Formula	Symmetry	Theory	Remark	Electronic DOS in a window of about ±0.4 eV centered on the Fermi energy [states/eV per atom]	Spin polarization ratio near the Fermi energy [%]	Highest spin magnetic moment among all atomic sites [Bohr magnetons]
VMnFeGa	P-43m	DFT (r2SCAN)	doubtful: the run may have ended in a false, metastable or unconverged electronic or spin state	0.762	-34.84	3.551